Simulation summary

amorphous InGaZnO4, O atom (bonded to 2 In, 1 Ga and 1 Zn; 2.69 Å from the defect) at an O vacancy holding one H (charge -1; as H on metal; the missing O was bonded to 2 In and 2 Zn; nearest metals In at 2.0 Å, Zn at 2.0 Å, In at 2.5 Å, Zn at 2.8 Å and Ga at 3.6 Å) by LAK on r2SCAN geometries (remark: such values missed their lab check; a learned potential made the glass; it may ionize in a larger cell; metals trap two of the electrons, and in HSE06 such forms are almost never as stable as charge +1) → oxygen-17 quadrupolar coupling C_Q 4.41 MHz
beta-trisilicon tetranitride, Pt_{i} center, net spin 0 μB at charge 0 and 1 μB at charge -1 by r2SCAN (remark: one charge is never the lowest (negative U)) → generalized coordinate change ΔQ, charge states 0/-1 1.75 amu^½ Å, max. atomic displacement, 0/-1 0.18 Å
acetone adsorbed on α-quartz SiO2(0001) with 9.7 geminal silanols per nm², coverage 0.70 per nm², intact by ωB97M-V//r2SCAN+rVV10 (remark: the same calculation in r2SCAN+rVV10 missed its lab check) → electronic adsorption energy ΔE_ads, exothermic negative -0.54 eV
neutral O atom interacting with a neutral Mn atom in vacuum, lowest electronic state found, classical scattering by the repulsive part of the potential, by centre-of-mass energy by scalar-relativistic r2SCAN (remark: not checked against measurements) → momentum-transfer cross section at 100 eV 1.95 Å², momentum-transfer cross section at 300 eV 1.16 Å², momentum-transfer cross section at 1000 eV 0.582 Å², momentum-transfer cross section at 3000 eV 0.247 Å²
the gas-phase abstraction TiCpCl3 + H → TiCpCl2 + HCl by ωB97X-D3(BJ) → ΔS of reaction at 1 bar and 298 K 42.9 J/(mol K), ZPE contribution to the enthalpy of reaction 11.5 kJ mol⁻¹
Sr-site-substituted SrTiO3 in the perovskite structure (1 Ba per 4 f.u.), (110) film at 0% biaxial strain, space group Pm, pseudocubic axes a ≤ b, single domain at 0 K and fixed strain by LDA (remark: the same calculation in r2SCAN+rVV10 missed its lab check; for one orientation of the dopants; seems to include a switch that may be irreversible; the cell is polar, so this may be a frozen ferroelectric's response; its symmetry isn't settled; r2SCAN+rVV10 missed a lab check of how strain shifts anatase's soft mode; omits the quantum motion that keeps real SrTiO3 non-polar) → change in out-of-plane polarization from 0 to 1 MV/cm, for the softer sign of the field 37.99 μC/cm2, stored energy density at an out-of-plane field of 1 MV/cm in the softer direction 4.74 J/cm³
Si(111) surface with each topmost Si atom bonded to one H atom, etch step (*Si)3Si• + HCl(g) → (*Si)3SiCl + H(g) (the dangling bond taking Cl from HCl), 1.15 nm² cell by HSE06-D3(BJ)//r2SCAN+rVV10 (remark: its k-points omit Γ, so the gap may be too wide) → E_LUMO − E_vac of the slab (after the step, any gaseous product desorbed) -3.65 eV
amorphous multicomponent oxide with In, Ga and Zn cations in a mole ratio of 3:1:2, O vacancy (charge +1; the missing O was bonded to 1 In, 1 Ga and 2 Zn; nearest metals Zn at 2.1 Å, Zn at 2.1 Å, In at 2.5 Å, Ga at 2.9 Å and Ga at 3.2 Å) by HSE06 on r2SCAN geometries (remark: not checked against measurements; a learned potential made the glass; it may ionize in a larger cell; this form is never the stable one in HSE06) → overall ESR hyperfine broadening from In, Ga and H nuclei (standard deviation σ) 41.2 mT, RMS field spread σ_B of the whole In, Ga and H EPR hyperfine pattern about its center of gravity (largest single-nucleus contribution excluded) 32.5 mT, spin delocalization (participation ratio, fraction of the ~170-atom cell) 0.072
electron attachment to an isolated Fe(OAc)2 molecule with dissociation into neutral Fe(OAc) and the OAc⁻ anion by B2GP-PLYP-D3(BJ)//ωB97X-D3(BJ) (remark: not checked against measurements; a ground state's spin is unsure) → thermodynamic threshold (T = 0 K) 1.70 eV
Ge(100)-(2×1), with one H on each dimer atom, reaction SiH4 → SiH3* + H*, 1.28 nm² cell, gas at 10 Pa by transition-state theory on rev-vdW-DF2//r2SCAN+rVV10 (remark: this method missed its lab check on sticking probabilities; the product can fall back, so it assumes a further step that takes 1 s; with estimated vibrations) → log10 of the net rate per site in s⁻¹ at 150 °C, ignoring competing reactions -15.3, log10 of the net rate per site in s⁻¹ at 250 °C, ignoring competing reactions -11.8, log10 of the net rate per site in s⁻¹ at 350 °C, ignoring competing reactions -10.2, log10 of the net rate per site in s⁻¹ at 450 °C, ignoring competing reactions -10.2
symmetrical tilt grain boundary (22-43)[1-100] in hcp ruthenium by PBEsol (remark: not checked against measurements; the work of separation may be too high; may not be converged) → work of separation, W_sep 5.28 J/m²
otherwise clean silicon (001)-(2×1) surface, reaction Cl* + H* → HCl(g) (recombinative desorption) at facing atoms of two dimer rows (Si-Cl and Ge-H), 2.36 nm² cell by rev-vdW-DF2//r2SCAN+rVV10 (remark: not checked against measurements; a state with two lone dangling bonds may have a lower, spin-polarized form) → reaction energy with products at infinite separation 1.77 eV, reaction energy, final state = products on the surface before desorption 1.41 eV, ΔE_des of the gaseous product 0.37 eV